First-principles data

According to GGA-PBEsol, Ru8Ge (I4/mmm) has an electronic density of states near the Fermi level (within about 0.2 eV) of 0.866 states/eV per atom.
At the GGA-PBEsol level, Lu3CP (Cmcm) shows an electronic density of states near the Fermi level (within about 0.2 eV) of 0.743 states/eV per atom, a G_H of 64.43 GPa, a Young's modulus (Voigt–Reuss–Hill average) of 159.8 GPa, a ν_VRH of 0.240, a longitudinal acoustic velocity (polycrystalline average) of 4.288 km s⁻¹ and an aggregate shear-wave velocity V_S of 2.507 km s⁻¹.
At the PBEsol+SOC level, PtU (Cmcm, orthorhombic) (remark: doubtful) shows an electronic density of states near the Fermi level (within about 0.2 eV) of 2.428 states/eV per atom and a largest magnitude of the atomic orbital moment μ_L of 0.405 μ_B.
According to r²SCAN+SOC, Ga2AgCuW4 (Pm, monoclinic) ((001) in-plane biaxial strain of -1.5%) has an electronic density of states near the Fermi level (within about 0.2 eV) of 0.401 states/eV per atom.
According to r²SCAN+D3(BJ), V5Zr4 (I4/mmm, tetragonal) has an electronic density of states near the Fermi level (within about 0.2 eV) of 1.128 states/eV per atom, a spin polarization ratio near the Fermi energy of -25.91 % and a maximum atom-resolved spin moment of 2.042 μ_B.
According to PBEsol+SOC, Pu4SeS3 (Pm-3m, cubic) (+2.4% (001) biaxial strain, out-of-plane dimension fixed) has an electronic density of states near the Fermi level (within about 0.2 eV) of 3.076 states/eV per atom, a maximum atom-resolved spin moment of 4.848 μ_B and a largest magnitude of the atomic orbital moment μ_L of 2.276 μ_B.
At the HSE level, RuSrO3 (P6_3mc, hexagonal) (at a pressure of 20 GPa) shows an electronic density of states near the Fermi level (within about 0.2 eV) of 0.489 states/eV per atom.
According to LAK, SnNiFe2 (P4/mmm, tetragonal) (with the lattice vectors of Ir2NiSn) has an electronic density of states near the Fermi level (within about 0.2 eV) of 0.519 states/eV per atom, an avg. Fermi velocity v_F of 5.078 10⁵ m/s, a spin polarization ratio near the Fermi energy of -40.89 % and a maximum atom-resolved spin moment of 3.096 μ_B.